monoclinic ZnSiO3(110) grown on monoclinic ZnWO4(010) | r²SCAN+rVV10 with HSE06 band edges | valence offset (film less substrate) -0.43 eV | conduction offset (film less substrate) 0.77 eV
F-43m AlSb(111)B on P63/mmc MoS2(0001) | r²SCAN+rVV10 | work of separation 0.44 J/m² | shortest distance across 2.37 Å | interface dipole -0.03 eV
tetragonal MgF2(100)/hexagonal WN(10-10), which rearranged | r²SCAN+rVV10 (remark: this method missed its lab check) | static permittivity of the film along the normal 5.37
amorphous SiO2 covered by CoTi | r2SCAN meta-GGA (remark: a learned potential made the glass) | effective work function 3.731 eV | work function of the parted electrode 3.388 eV
CrB-type NiB(010)/cubic Hg3S2Cl2(100) | r²SCAN+rVV10 (remark: this method failed a lab check: work of separation) | work of separation 0.97 J/m²
orthorhombic PtSi(100)/hexagonal GaN(10-10) | r²SCAN+rVV10 | shortest distance across 1.74 Å | interface dipole 0.45 eV
F-43m CdS(110) on P-4m2 AlGaAs2(100) [zincblende (110)], fit 3 | r²SCAN+rVV10 with HSE06 band edges (remark: this method missed its lab check) | valence offset (film less substrate) -1.25 eV | conduction offset (film less substrate) -0.89 eV
Al substituting for Si at the NiSi(001)/Si(001) interface, areal density 1.12 × 10¹⁴ cm⁻² | r2SCAN meta-GGA (remark: the contact is strongly strained; an idealized interface; this method failed its lab check) | energy relative to the main interface site (in place of Si, in the interior of Si) 1.44 eV | energy relative to the main interface site (in place of Si, in the seventh atomic layer of Si) 1.37 eV | energy relative to the main interface site (in place of Si, in the third atomic layer of Si) 0.92 eV | energy relative to the main interface site (in place of Si, in the first atomic layer of Si) 0.16 eV | energy relative to the main interface site (as an interstitial, in the interface) 0.02 eV | energy relative to the main interface site (in place of Si, in the second atomic layer of NiSi) 0.00 eV
X1-La2SiO5(10-1)/tetragonal CuBSe2(110) | r²SCAN+rVV10 | work of separation 0.79 J/m² | shortest distance across 1.39 Å | interface dipole -1.04 eV
cubic Si(110) grown on cubic GaAs(110) | r²SCAN+rVV10 with HSE06 band edges (remark: this method missed its lab check) | conduction offset (film less substrate) -0.52 eV [experiment: the interface of Si with GaAs: conduction band offset = 0.19 eV (GaAs's edge is the higher, (110) face, amorphous Si on GaAs(110), photoemission)]
ScIr on AlN(0001) | r²SCAN with HSE06 band edges (remark: this method failed its lab check) | electron barrier 2.39 eV | hole barrier 3.22 eV
ZnO(11−20)/Cd(0001) interface | r²SCAN+rVV10 (remark: this method failed a lab check: a work of adhesion's change between two substrates) | work of separation 0.93 J/m² | work of adhesion (at most twice the metal's surface energy) 0.92 J/m² | contact angle 0 degrees
P21/c HfO2(11-1) on Im-3m Ta(100) | r²SCAN+rVV10 (remark: this method missed its lab check) | electronic permittivity of the film along the normal 4.52
SiO2(001) [P41212] grown on α-GaGeTe(0001) | r²SCAN+rVV10 with HSE06 band edges | valence offset (film less substrate) -4.30 eV | conduction offset (film less substrate) 2.45 eV
AlGaAs2/amorphous Sc2Ti2O7 interface | r2SCAN meta-GGA (remark: a learned potential made the glass; this method failed its lab check) | insulator density 3.441 g/cm³ | insulator's optical permittivity 4.305
tetragonal CuInS2(110) grown on cubic GaAs(110) | HSE06 hybrid DFT | valence offset (film less substrate) -0.48 eV